{"formula": "H at the Σ11 (113)[1-10] symmetric tilt grain boundary in fcc Al", "case": "one solute atom per 0.93 nm²", "xc": "DFT (r2SCAN)", "remark": "this method missed its lab check", "segregation energy from an interstitial site in bulk Al (negative if bound) (most stable site) [eV]": -0.24}